DFT results

compound, symmetry, case, method, result, experiment
NdIr3Ga2, P6/mmm, -, r²SCAN, ρ_calc 13.69 g/cc; energy above the lowest-energy combination of other phases -27 meV/atom; density of states at the Fermi level 0.53 per eV per atom, -
CeRuB2, "Pnma, #62", -, r²SCAN, ρ_calc 8.52 g/cc; energy above the lowest-energy combination of other phases -5 meV/atom; cohesive energy 6.28 eV per atom; density of states at the Fermi level 0.21 per eV per atom, -
ZrPtGe, Pnma, no spin, HSE06, ρ_calc 11.69 g/cc, -
ErCrF6, "Fm-3m, #225", -, r²SCAN, ρ_calc 4.18 g/cc; energy above the lowest-energy combination of other phases 44 meV/atom, -
AlTiNbO6, "P4_2nm, #102", -, r²SCAN, ρ_calc 4.72 g/cc; energy above the lowest-energy combination of other phases 36 meV/atom; cohesive energy 6.65 eV per atom, -
NdNiAl4, "Cmcm, #63", -, r²SCAN, ρ_calc 4.85 g/cc; energy above the lowest-energy combination of other phases 5 meV/atom; density of states at the Fermi level 0.33 per eV per atom, -
As2TeSe2, "Pmn2_1, #31", -, r²SCAN, ρ_calc 4.47 g/cc; energy above the lowest-energy combination of other phases 7 meV/atom; cohesive energy 2.70 eV per atom, -
Ti3AsN, "Cmcm, #63", -, r²SCAN, ρ_calc 5.83 g/cc; energy above the lowest-energy combination of other phases -34 meV/atom; cohesive energy 5.74 eV per atom; density of states at the Fermi level 0.44 per eV per atom, -
CaPb3Te4, "Cmmm, #65", -, r2SCAN+rVV10, ρ_calc 7.20 g/cc; energy above the lowest-energy combination of other phases 14 meV/atom; cohesive energy 3.53 eV per atom, -
Bi2Po3, "R-3m, #166", -, r2SCAN+rVV10, ρ_calc 9.43 g/cc; energy above the lowest-energy combination of other phases -35 meV/atom; cohesive energy 2.65 eV per atom; density of states at the Fermi level 0.00 per eV per atom, -
ordered W0.5Mo0.5O2, "P2_1, #4", -, HSEsol, ρ_calc 8.89 g/cc, -
MgMn2, "P6_3/mmc, #194", -, r²SCAN, ρ_calc 4.40 g/cc; energy above the lowest-energy combination of other phases 42 meV/atom; cohesive energy 2.69 eV per atom; density of states at the Fermi level 0.55 per eV per atom, -
Ba2OTe, "P4/nmm, #129", -, r²SCAN, ρ_calc 4.68 g/cc; energy above the lowest-energy combination of other phases 231 meV/atom; cohesive energy 4.55 eV per atom, -
cubic diantimony trioxide, -, -, r²SCAN, ρ_calc 5.37 g/cc; energy above the lowest-energy combination of other phases -57 meV/atom; cohesive energy 4.13 eV per atom, "density = 5.5 g/cm³ (senarmontite, 298 K); Sb2O3 (phase not stated): cohesive energy = 4.0547 eV per atom (0 K)"
MAX-phase Ta2GaC, -, -, r²SCAN, ρ_calc 13.00 g/cc; energy above the lowest-energy combination of other phases -11 meV/atom; cohesive energy 7.17 eV per atom; density of states at the Fermi level 0.38 per eV per atom, density = 13.05 g/cm³ (theoretical density from lattice parameters)
pyrite-type nickel disulphide, "Pa-3, #205", -, r²SCAN, ρ_calc 4.42 g/cc; cohesive energy 3.95 eV per atom, "density = 4.46 g/cm³ (vaesite, Ni-saturated phase, X-ray lattice data)"
LaRhTe, "P6_3/mmc, #194", -, r2SCANh, ρ_calc 8.38 g/cc; energy above the lowest-energy combination of other phases -10 meV/atom, -
AlSbO3, "R-3, #148", -, r²SCAN, ρ_calc 4.42 g/cc; energy above the lowest-energy combination of other phases -9 meV/atom; cohesive energy 5.31 eV per atom, -
CeMn2SnO6, "R3, #146", -, r2SCAN+U, ρ_calc 6.01 g/cc; energy above the lowest-energy combination of other phases 78 meV/atom, -
gamma-Ni2Zn11, -, -, r²SCAN, ρ_calc 8.11 g/cc; energy above the lowest-energy combination of other phases -15 meV/atom; cohesive energy 2.13 eV per atom; density of states at the Fermi level 0.13 per eV per atom, -
NbPtGe, Pnma, -, r²SCAN, ρ_calc 12.45 g/cc; energy above the lowest-energy combination of other phases -9 meV/atom; cohesive energy 5.91 eV per atom; density of states at the Fermi level 0.53 per eV per atom, -
Na2Sn2S5, C2/c, -, r2SCAN+rVV10, ρ_calc 3.49 g/cc; cohesive energy 3.56 eV per atom, -
SbPO2F6, "P-1, #2", -, r2SCAN+rVV10, ρ_calc 3.65 g/cc; energy above the lowest-energy combination of other phases -27 meV/atom; cohesive energy 4.24 eV per atom, -
CeCo4B4, "P4_2/nmc, #137", -, r²SCAN, ρ_calc 7.83 g/cc; energy above the lowest-energy combination of other phases 5 meV/atom; cohesive energy 5.69 eV per atom; density of states at the Fermi level 0.26 per eV per atom, -
chalcopyrite BeSiN2, I-42d, -, r²SCAN, ρ_calc 3.25 g/cc; cohesive energy 5.91 eV per atom, "BeSiN2 (wurtzite, P63mc): density = 3.24 g/cm³ (calculated from lattice parameters, X-ray)"
Fe3Al3Ge2, "P-1, #2", -, r²SCAN, ρ_calc 6.02 g/cc; energy above the lowest-energy combination of other phases 153 meV/atom; cohesive energy 4.10 eV per atom; density of states at the Fermi level 0.36 per eV per atom, -
SeI3, C2/m, -, optB86b-vdW, ρ_calc 4.81 g/cc; energy above the lowest-energy combination of other phases -2 meV/atom, -
Li3WO4, "P-1, #2", -, r²SCAN, ρ_calc 6.20 g/cc; energy above the lowest-energy combination of other phases 43 meV/atom; cohesive energy 5.30 eV per atom, -
YTe2, "P4/nmm, #129", -, r2SCAN+rVV10, ρ_calc 6.59 g/cc; energy above the lowest-energy combination of other phases 40 meV/atom; cohesive energy 4.49 eV per atom; density of states at the Fermi level 0.16 per eV per atom, -
K2MgH4, "I4/mmm, #139", -, r²SCAN, ρ_calc 1.63 g/cc; energy above the lowest-energy combination of other phases -6 meV/atom; cohesive energy 2.17 eV per atom, -
pyrite-type OsS2, Pa-3, -, r²SCAN, ρ_calc 9.42 g/cc; energy above the lowest-energy combination of other phases -496 meV/atom; cohesive energy 5.17 eV per atom, "density = 9.47 g/cm³ (cubic), cohesive energy = 5.19 eV per atom"
NaBiO2, C2/c, -, r²SCAN, ρ_calc 7.06 g/cc; energy above the lowest-energy combination of other phases -19 meV/atom; cohesive energy 3.74 eV per atom, -